First-principles data

Calculations on Sr on the Ca site (next to 10 Ag and 8 Zn) in orthorhombic Ag₅Ca₂Zn₅ (Pmmm, #47) (1 in 4) with MACE-MPA-0 (machine-learned potential) yield a ΔE_sub of 0.02 eV.

Calculations on the (100) surface of LaIrPtSi2 (P4/nmm) (6.3 Å film) with DFT-HSE06 yield a work function of 3.99 eV.

Calculations on orthorhombic CrF₇Na₂Ni (Imma, #74) with PBEsol+DMFT (remark: not the ground state) yield a largest long-lived d-shell local moment in the paramagnetic state of 2.937 Bohr magnetons and a max. d-shell μ_inst of 3.019 Bohr magnetons.

With r²SCAN+SOC, we obtain for Pt on the Ir site in trigonal Ga₂Ir₂LaSr (P3̄m1, #164) (1 in 8) (remark: doubtful: it includes the strain energy of another functional's geometry) a ΔE_sub of -0.96 eV.

With HSE12s, we obtain for trigonal Co₂NiPt (P3m1, #156) a calculated band gap of 0.00 eV.

Calculations on a neutral Pt vacancy in MgScPt (Pnma) (24-atom cell, from the pure elements) with DFT-HSE06 (remark: doubtful: it includes the strain energy of another functional's geometry) yield a ΔE_f of 3.21 eV.

Calculations on Hg on the Al site in tetragonal AlMoNbTi (P4mm, #99) (1 in 8) with DFT-r2SCAN yield an a of 3.276 Å, a length of lattice vector c of 6.170 Å, an average distance from the dopant site to its 14 nearest neighbors of 3.016 Å and a change in cell volume per atom of 0.910 %.

With DFT-HSE06, we obtain for Rb on the Ba site in tetragonal Ag₂AsBaBi (P4/nmm, #129) (1 in 8) (remark: doubtful) a ΔE_sub of 1.93 eV.

With DFT-r2SCAN, we obtain for tetragonal B₂V₃ (1 0 1) (P4/mbm, #127) (6.6 Å film) a density of states within about 0.2 eV of the Fermi energy of 0.551 states/eV per atom.

Calculations on Pd3NiSb8 (R-3) with DFT-PBEsol yield a single-crystal elastic constant C33 of 136.7 GPa, a single-crystal elastic constant C44 of 46.70 GPa, a Poisson's ratio (Hill) of 0.332, a polycrystalline longitudinal sound velocity of 4.196 km/s, an aggregate shear-wave velocity V_S of 2.106 km/s and a Debye temperature from elastic constants of 248.1 K.

Calculations on orthorhombic IrScY (0 0 1) (Pnma, #62) (12.8 Å film) with PET-OMAD-S (machine-learned potential) yield a surface energy per unit area of 1.17 J/m².

Calculations on a neutral missing Ta atom (site 1 of 2) in monoclinic C₂NbTa (P2/m, #10) (24-atom cell) with DFT-r2SCAN yield a density of states within about 0.4 eV of the Fermi energy of 0.294 states/eV per atom.

With HSE12s, we obtain for a neutral Al-on-W antisite in rhombohedral Al₂C₃Ti₄W (R3m, #160) (40-atom cell) a density of states within about 0.4 eV of the Fermi energy of 0.273 states/eV per atom.

With DFT-r2SCAN, we obtain for Te on the Cl site (next to 1 Ag) in tetragonal double perovskite AgAuCl₆Cs₂ (1 in 24) an a of 7.364 Å, a length of lattice vector c of 11.28 Å, a d_avg (doped site to nearest atom) of 2.576 Å and a change in cell volume per atom of 2.109 %.

Calculations on tetragonal Cu₅Sc₄Zr (P4/mmm, #123) with DFT-PBEsol yield a single-crystal elastic constant C33 of 146.0 GPa, a single-crystal elastic constant C44 of 49.73 GPa, a Poisson's ratio (Hill) of 0.329, a polycrystalline longitudinal sound velocity of 5.137 km/s, an aggregate shear-wave velocity V_S of 2.593 km/s and a Debye temperature from elastic constants of 339.4 K.

With DFT (LDA), we obtain for a neutral Ga-on-Cr antisite in MgCrGaS4 (Imma) (28-atom cell) a total spin moment per cell of 9 Bohr magnetons and a highest spin moment of any atom of 2.665 Bohr magnetons.

With rMS-RPBEl, we obtain for tetragonal S₂Ta₃ (I4/mmm, #139) (remark: doubtful) a density of states within about 0.4 eV of the Fermi energy of 0.535 states/eV per atom.

With DFT-r2SCAN, we obtain for a neutral Mo interstitial in Mo6MnTe6 (C2/m) (26-atom cell, from the pure elements) (remark: not the ground state; doubtful: it includes the strain energy of another functional's geometry) a ΔE_f of 2.88 eV.

Calculations on hexagonal AsAu₂Ba₂Sn (112̄0) (P6̄m2, #187) (6.9 Å film) with DFT-HSE06 yield a work function of 3.35 eV.

Calculations on tetragonal AlAu₂Pd₂ (I4/mmm, #139) with optB88-vdW yield a density of states within about 0.2 eV of the Fermi energy of 0.294 states/eV per atom.

With DFT-HSE06, we obtain for La3SnSb2 (Immm) (remark: doubtful: it includes the strain energy of another functional's geometry) a heat of formation of -1.22 eV per atom.

Calculations on tetragonal Ir₄Rh (1 1 0) (I4/m, #87) (12.8 Å film) with DFT-r2SCAN yield an average distance from each atom to its closest neighbor of 2.639 Å, a film thickness (nucleus to nucleus) of 11.64 Å and a min. internuclear distance of 2.572 Å.

Calculations on vanadium on the Hf site in tetragonal HfO₂ (25% V) with rSCAN yield a calculated electronic gap between occupied and empty levels of 0.463 eV.

Calculations on SrMo17C18 (R3m) with DFT-HSE06 yield a density of states within about 0.4 eV of the Fermi energy of 0.302 states/eV per atom.